First-principles data

## amorphous HfO2 with 6.7 OH/nm², reaction C8H11O2Si* + H* → C6H6 + C2H6O2Si* at a full inhibitor layer of trimethoxy(phenyl)silane (bound by SiPh(OMe)3 + H* → SiC8H11O2* + CH4O; 2.5 per nm²), A = 1.19 nm² per cell
optB88-vdW//r2SCAN+rVV10 results
remark: r2SCAN+rVV10 missed its lab check on layers' densities and losses; one patch of a glass that a learned potential made; other bonds change too
activation barrier: 1.85 eV
reaction energy (to the adsorbed products): -0.36 eV
reaction energy (to the separated products): 0.06 eV
desorption energy of the gaseous product: 0.43 eV

## bare tungsten(110), reaction Zr(NMe2)4 → C8H23N4Zr* + H* (by C-H scission; Zr(NMe2)4 = tetrakis(dimethylamido)zirconium) at a full inhibitor layer of butanethiol (bound by BuSH → C4H9S* + ½ H2; 6.1 per nm²), less one molecule per cell,, cell footprint 1.48 nm², gas pressure set to 10 Pa
transition-state theory on optB88-vdW//r2SCAN+rVV10 results
remark: not checked against measurements; from a constrained structure, not a true saddle; the final products' energy is unknown; the reference layer relaxed to a lower form; with estimated vibrations
log10 of the net rate per site in s⁻¹, ignoring competing reactions (150 °C): -46.9
log10 of the net rate per site in s⁻¹, ignoring competing reactions (250 °C): -39.3
log10 of the net rate per site in s⁻¹, ignoring competing reactions (350 °C): -34.1

## clean TiN(100) surface, reaction [C6H6N]* + RuCpEt(CO)2 → [C6H6N]Ru(C5H5)Et(CO)* + CO (RuCpEt(CO)2 = dicarbonyl(cyclopentadienyl)(ethyl)ruthenium) at a full inhibitor layer of aniline (bound by aniline → C6H6N* + ½ H2; 4.5 per nm²), less one molecule per cell,, cell footprint 1.78 nm², gas pressure set to 10 Pa
transition-state theory on rev-vdW-DF2//r2SCAN+rVV10 results
remark: not checked against measurements; from a constrained structure, not a true saddle; the final products' energy is unknown; with estimated vibrations
log10 of the net rate per site in s⁻¹, ignoring competing reactions (150 °C): -34.4
log10 of the net rate per site in s⁻¹, ignoring competing reactions (250 °C): -28.2
log10 of the net rate per site in s⁻¹, ignoring competing reactions (350 °C): -24.0

## methylated a-SiO2 (SiOCH model) with 2.8 Si-CH3 and 1.4 OH per nm², reaction O-H* + Co(iPr-amd)2 → O-Co(iPr-amd)* + HiPr-amd (Co(iPr-amd)2 = bis(N,N'-diisopropylacetamidinato)cobalt) at a full inhibitor layer of (dimethylamino)trimethylsilane (bound by SiMe3(NMe2) + H* → SiC3H9* + C2H7N; 0.7 per nm²), cell footprint 1.45 nm², gas pressure set to 10 Pa
transition-state theory on ωB97M-V//r2SCAN+rVV10 results
remark: not checked against measurements; its electronic state is in doubt; one patch of a glass that a learned potential made; the slab may have a lower form; with estimated vibrations
Arrhenius activation energy of desorption of the gaseous product (250 °C): 0.77 eV
log10 of the rate constant of desorption of the gaseous product in s⁻¹ (250 °C): 12.1

## bare ruthenium(0001), reaction Hf(NMe2)4 → Hf(NMe2)3* + NMe2* (Hf(NMe2)4 = tetrakis(dimethylamido)hafnium) at a full inhibitor layer of 1-hexene (bound by BuCHCH2 → C6H11* + ½ H2; 4.4 per nm²), A = 1.57 nm² per cell
r2SCAN+rVV10 results
remark: not checked against measurements; from a constrained structure, not a true saddle
transition-state energy (relative to the separated reactants): 3.83 eV
activation barrier (from the adsorbed state): 4.56 eV
shift of the transition-state energy by the inhibitor (inhibited less uninhibited surface, each at its best site): 7.02 eV